Computed values

r2SCAN ΔSCF gives a cadmium-on-zirconium substitution in m-ZrO2 (charge -2, atom: O with 2 Zr at 1.97 to 2.07 Å and 1 Cd at 2.20 Å, 2.2 Å from the defect) (remark: such values missed their lab check) an O 1s XPS chemical shift vs. the equivalent site in the defect-free crystal of -0.81 eV, an O 1s core-level shift with respect to the site-averaged pristine bulk value of -1.03 eV, an O 1s BE shift due to initial-state effects, relative to the same lattice site in the pristine bulk of -0.75 eV and a final-state contribution to the O 1s core-level shift relative to the same site in the perfect crystal of -0.06 eV.
LAK ΔSCF on r2SCAN geometries gives an O atom (neighbours Ga at 1.84 Å (which has 4 O), Zn at 1.89 Å (4 O), Zn at 1.89 Å (4 O); 2.3 Å from the defect) at an O vacancy holding one H (charge -1; as H on metal; the missing O was bonded to 1 In, 1 Ga and 2 Zn; nearest metals Ga at 1.7 Å, Zn at 2.0 Å, Zn at 2.4 Å, In at 3.1 Å and Ga at 3.2 Å) in amorphous-phase InGaZnO4 (remark: not checked against measurements; a learned potential made the glass; it may ionize in a larger cell; metals trap two of the electrons, and in HSE06 such forms are almost never as stable as charge +1; without the cell's charged background, about 0.2 eV higher per unit of positive charge) a core-electron binding energy shift ΔCEBE of O 1s from the O mean in the defect-free film of -1.00 eV.
r2SCAN ΔSCF gives an oxygen interstitial paired with a hydrogen interstitial in α-Al2O3 (space group R-3c) (charge +1, atom: O with 1 O at 1.46 Å and 2 Al at 1.86 to 1.99 Å, part of the defect) (remark: such values missed their lab check) an O 1s core-level shift relative to the perfect crystal of 2.60 eV, an initial-state O 1s binding-energy shift with respect to the pristine crystal of 3.00 eV and a screening contribution to the O 1s binding-energy shift with respect to the pristine crystal of -0.40 eV.
r2SCAN ΔSCF on HSE06 geometries predicts that an O atom (bonded to 3 Al at 1.77 to 1.89 Å; 4.1 Å into the amorphous Al2O3 from the interface) in a stack of amorphous Si3N4 with an amorphous Al2O3 overlayer (remark: atoms' shifts narrowly missed their lab check; one small model of the interface) has a ΔBE(O 1s) vs. the amorphous Al2O3 interior mean of 0.07 eV.
HSE06 ΔSCF gives an O atom (bonded to 2 Al at 1.85 to 2.04 Å and 1 Hf at 2.19 Å; 2.3 Å from the defect's centre; 1.2 Å into the amorphous Al2O3 from the interface) at an O vacancy (charge +2; 0.5 Å into the amorphous Al2O3 from the interface) in a stack of amorphous HfO2 on amorphous Al2O3 (remark: atoms' shifts narrowly missed their lab check; one small model of the interface; includes a wider rearrangement of the stack) an O 1s core-level shift relative to the same atom in the defect-free structure of 1.51 eV.
r2SCAN ΔSCF gives an O atom (of a hydroxyl; neighbours Ga at 1.84 Å (which has 4 O), Zn at 2.14 Å (5 O), In at 2.28 Å (4 O); H at 1.026 Å; 1.03 Å from the defect) at interstitial H (charge -1; as a hydroxyl; nearest metals Ga at 2.4 Å, Ga at 2.6 Å, Zn at 2.6 Å, In at 2.7 Å and In at 2.8 Å) in amorphous multicomponent oxide with In, Ga and Zn cations in a mole ratio of 5:1:3 (remark: a learned potential made the glass; it may ionize in a larger cell; metals trap two of the electrons, and in HSE06 such forms are almost never as stable as charge +1; includes a lasting rearrangement of the glass; without the cell's charged background, about 0.2 eV higher per unit of positive charge) a core-electron binding energy shift ΔCEBE of O 1s from the O mean in the defect-free film of 1.82 eV.
r2SCAN ΔSCF gives a hydroxyl's O at interstitial H (charge +1) in amorphous In-Zn oxide (In:Zn = 1:5) (remark: a learned potential made the glass; without the cell's charged background, about 0.2 eV higher per unit of positive charge; most sites include a lasting rearrangement of the glass) a ΔEB(O 1s) relative to the O average in the defect-free film (mean of 8 sites) of 1.77 eV, a shift in O 1s core-electron binding energy (ΔCEBE) from the O average of the film without defects, minimum of 8 sites of 1.30 eV and a highest O 1s core-level shift among 8 sites, relative to the mean O 1s binding energy of the defect-free film of 2.48 eV.
HSE06 ΔSCF on r2SCAN geometries gives an O atom (of a hydroxyl; neighbours In at 2.20 Å (which has 5 O), In at 2.23 Å (6 O), Zn at 2.31 Å (3 O); H at 0.981 Å; 0.98 Å from the defect) at interstitial H (charge -1; as a hydroxyl; nearest metals Zn at 2.6 Å, In at 2.6 Å, In at 2.7 Å, Ga at 2.8 Å and Ga at 3.1 Å) in amorphous In-Ga-Zn oxide (In:Ga:Zn = 4:2:3) (remark: a learned potential made the glass; it may ionize in a larger cell; metals trap two of the electrons, and in HSE06 such forms are almost never as stable as charge +1; without the cell's charged background, about 0.2 eV higher per unit of positive charge) a core-electron binding energy shift ΔCEBE of O 1s from the O mean in the defect-free film of 1.41 eV.